First-principles data

tetragonal TiLaBN (P4/nmm); r2SCAN+SOC; density of states within about 0.2 eV of the Fermi level: 0.486 states/eV per atom; largest spin moment on one atom: 1.027 μB; largest orbital moment on one atom, in size: 0.011 μB
ZrNi5As (P4/mmm); r²SCAN; volume: 13.1 Å³/atom
tetragonal Rh2SrB2N (I4/mmm), at 5 GPa; optPBE-vdW; density of states within about 0.2 eV of the Fermi level: 0.250 states/eV per atom
rhombohedral BiSr2SbO6 (R-3), at 8 GPa; GW (G0W0 from HSE06); computed smallest direct gap: 4.914 eV
orthorhombic ZnCaSSe (Pmm2); GGA-PBEsol; volume: 25.9 Å³/atom
trigonal Hg4Cd4S7Se (P3m1); HSE; computed smallest direct gap: 1.010 eV
monoclinic AlIn3As2SbP (Cm); PBEsol+D3(BJ); computed band gap: 0.22 eV
trigonal FeNb2 (P-3m1), on the lattice of Nb2Ru; vdW-DF-cx+SOC; net moment: 0.25 μB/atom
rhombohedral GaYCO (R-3m); HSE (remark: without LO-TO splitting); top optical phonon: 671 cm-1
AlB2-type ZrB2, +3% shear strain between [0001] and [1-100]; HSE; computed band gap: 0.00 eV
Si5C2Ge3 (R3m), at 6 GPa; HSE; volume: 15.7 Å³/atom
Cd3Mg4S6Se (R3m); DFT-LDA (remark: doubtful: it includes the strain energy of another functional's geometry); energy of formation: -1.06 eV/atom
monoclinic Bi2HgF8 (C2/m); r2SCAN+rVV10; volume: 15.0 Å³/atom
L12 AlNi3, +2.4% biaxial strain in the (110) plane; GGA-PBEsol; net moment: 0.18 μB/atom; vs expt.: unstrained AlNi3 (L12, Pm-3m): saturation moment per atom = 0.0575 μB
hexagonal LaKO2 (P63/mmc); HSE; energy of formation: -2.69 eV/atom
hexagonal TiVGe (P-62m); TM; computed band gap: 0.00 eV
tetragonal InLu2La (P4/mmm); r²SCAN; density of states within about 0.2 eV of the Fermi level: 0.862 states/eV per atom; mean Fermi velocity: 3.545 10⁵ m/s; shear modulus (Hill average): 29.09 GPa; Young's modulus (Hill average): 71.30 GPa; elastic constant C11: 70.97 GPa; elastic constant C12: 23.52 GPa
hexagonal SnCuSr (P63/mmc); r²SCAN; resistivity from phonons at 300 K (in the basal plane): 22.41 μΩ cm; resistivity from phonons at 300 K (along c): 402.0 μΩ cm; electron-phonon coupling constant λ: 0.529; electrons' mean free path at 300 K: 6.113 nm
rhombohedral BiCd2SbO6 (R-3); SCAN+rVV10; volume: 13.6 Å³/atom
orthorhombic AgAuZr2 (Cmmm); HSE03; density of states within about 0.2 eV of the Fermi level: 0.909 states/eV per atom; mean Fermi velocity: 5.454 10⁵ m/s
TaNbCu3Al3 (P4mm); PET-OMAD-S (machine-learned potential); lowest optical phonon at the zone centre (negative if imaginary): 104.8 cm⁻¹
cubic Ba4TeO3 (Pm-3m); PET-OMAD-S (machine-learned potential); shear modulus (Hill average): 29.03 GPa; Young's modulus (Hill average): 72.10 GPa; highest zone-centre vibration of the computed cell: 220.0 cm⁻¹; Poisson's ratio (Hill average): 0.242; longitudinal speed of sound in a polycrystal: 3.985 km/s; transverse speed of sound in a polycrystal: 2.326 km/s
hexagonal MgCN2 (P63/mmc); HSE (remark: doubtful: it includes the strain energy of another functional's geometry); energy of formation: -0.64 eV/atom; vs expt.: MgCN2 (R-3m): formation enthalpy = -61 kcal/mol, or -0.661 eV/atom (298 K)
1T-HfS2 (P-3m1); DFT-LDA; volume: 20.5 Å³/atom